* γ-titanium aluminide, single-crystalline, (110) top surface, in-plane current with I ⟂ [1-10], specularity parameter p = 0 at all surfaces: r²SCAN + a Boltzmann size-effect model (remark: not checked against measurements; its bulk resistivity comes from a calculation that missed its lab check) 295 K resistivity of a 5 nm-thick film 34.2 μΩ-cm, 295 K resistivity of a 10 nm-thick film 29.1 μΩ-cm, 295 K resistivity of a 20 nm-thick film 26.5 μΩ-cm
* tetragonal (P42/nmc) ZrO2 with Ga on 6.25% of the cation sites and compensating vacancies on 1.56% of the O sites, clamped to the polar phase's (001) plane at -2% biaxial strain, in its own lowest orientation, one quasi-random Zr30Ga2O63 cell: r²SCAN+rVV10 (remark: not checked against measurements) theoretical energy band gap (counting any defect levels) 4.44 eV